Calculated properties

Task: estimate the RPBE//r2SCAN+rVV10 result for the reaction 1/2 Cl2(g) → Cl(surface) on Cl-covered Rh(111) at a coverage of 1.3 Cl atoms/nm², starting from the clean surface (cell area 0.75 nm²) (remark: r2SCAN+rVV10 missed its lab check; its electronic state is in doubt; r2SCAN+rVV10's magnetism here may be an artefact).
Answer: average ΔE of reaction over the coverage range from zero to the present coverage -1.64 eV

Q: What does HSE06//r2SCAN+rVV10 give for the reaction 1/2 O2(g) → O(surface) on Ge(111) surface with each top-layer Ge bonded to one H, after 1.6 O/nm² are adsorbed (cell area 1.25 nm²) (remark: r2SCAN+rVV10 missed its lab check on metals)?
A: The average ΔE of reaction over the coverage range from zero to the present coverage is -2.48 eV and the ΔE$_r$ averaged over the coverage interval starting at 0.8 nm⁻² and ending at this coverage is -2.51 eV.

Q: What does r2SCAN+rVV10 give for the reaction O(surface) + H2S(g) → S(surface) + H2O(g) on initially clean amorphous InGaZnO$_4$ with 7.7 O atoms per nm² replaced by S (cell area 1.16 nm²) (remark: not checked against measurements; a rebuilt layer, which a real surface needn't reach; one patch of a glass that a learned potential made; the slab may be too thin)?
A: The average ΔE of reaction over the coverage range from zero to the present coverage is -0.99 eV and the ΔE$_r$ averaged over the coverage interval starting at 6.0 nm⁻² and ending at this coverage is -0.76 eV.

Task: estimate the r2SCAN+rVV10 result for the reaction I(g) → I(surface) on (11-20) face of 4H-SiC, initially bare, after uptake of 1.9 I per square nanometre (cell area 1.07 nm²) (remark: this method missed its lab check on metals).
Answer: average ΔE of reaction over the coverage range from zero to the present coverage -2.62 eV

Q: What does RPBE//r2SCAN+rVV10 give for the reaction 1/2 O2(g) → O(surface) on O-covered Ir(111) at a coverage of 5.2 O atoms/nm², starting from the clean surface (cell area 0.76 nm²) (remark: r2SCAN+rVV10 missed its lab check)?
A: The average ΔE of reaction over the coverage range from zero to the present coverage is -1.34 eV and the ΔE$_r$ averaged over the coverage interval starting at 3.9 nm⁻² and ending at this coverage is -1.17 eV.

Task: estimate the rev-vdW-DF2//r2SCAN+rVV10 result for the reaction HCl(g) → Cl(surface) + 1/2 H2(g) on initially bare Pd(100), after adsorbing 13.2 Cl per nm² (1.21 nm² cell) (remark: r2SCAN+rVV10 missed its lab check; a rebuilt layer, which a real surface needn't reach; its electronic state is in doubt; r2SCAN+rVV10's magnetism here may be an artefact).
Answer: average ΔE of reaction over the coverage range from zero to the present coverage -0.39 eV

Task: estimate the RPBE//r2SCAN+rVV10 result for the reaction HF(g) → F(surface) + 1/2 H2(g) on F-covered cubic TaN(100) at a coverage of 5.2 F atoms/nm², starting from the clean surface (cell area 0.77 nm²) (remark: not checked against measurements; r2SCAN+rVV10's magnetism here may be an artefact; the starting surface has a lower form).
Answer: average ΔE of reaction over the coverage range from zero to the present coverage -1.56 eV

Q: What does RPBE//r2SCAN+rVV10 give for the reaction H(surface) + HF(g) → F(surface) + H2(g) on diamond(100)-(2×1), with one H on each dimer atom, after replacing 11.9 H per nm² by F (cell area 1.01 nm²) (remark: r2SCAN+rVV10 missed its lab check on metals)?
A: The average ΔE of reaction over the coverage range from zero to the present coverage is 1.11 eV and the ΔE$_r$ averaged over the coverage interval starting at 7.9 nm⁻² and ending at this coverage is 1.50 eV.

Q: What does HSE06//r2SCAN+rVV10 give for the reaction OH(surface) + HBr(g) → Br(surface) + H2O(g) on β-Si3N4(0001) with 6.0 OH and 6.0 NH per nm², after replacing 4.0 OH per nm² by Br (1.50 nm² cell) (remark: not checked against measurements; the starting surface has a lower form)?
A: The average ΔE of reaction over the coverage range from zero to the present coverage is 0.36 eV and the ΔE$_r$ averaged over the coverage interval starting at 2.0 nm⁻² and ending at this coverage is 0.37 eV.

Task: estimate the r2SCAN+rVV10 result for the reaction HBr(g) → Br(surface) + 1/2 H2(g) on Br-covered W(110) at a coverage of 10.6 Br atoms/nm², starting from the clean surface (cell area 0.85 nm²) (remark: this method missed its lab check).
Answer: average ΔE of reaction over the coverage range from zero to the present coverage -1.63 eV

Task: estimate the rev-vdW-DF2//r2SCAN+rVV10 result for the reaction O(surface) + 2 HBr(g) → 2 Br(surface) + H2O(g) on initially bare α-Al2O3(1-102), after replacing 4.1 O per nm² by 2 Br each (1.22 nm² cell) (remark: not checked against measurements; a rebuilt layer, which a real surface needn't reach).
Answer: average ΔE of reaction over the coverage range from zero to the present coverage -0.91 eV and ΔE$_r$ averaged over the coverage interval starting at 1.6 nm⁻² and ending at this coverage -0.71 eV

Task: estimate the HSE06//r2SCAN+rVV10 result for the reaction O(surface) + 2 HF(g) → 2 F(surface) + H2O(g) on α-quartz SiO2(0001) with 9.7 F per nm², after replacing 0.7 O per nm² by 2 F each (1.44 nm² cell) (remark: not checked against measurements).
Answer: average ΔE of reaction over the coverage range from zero to the present coverage -0.61 eV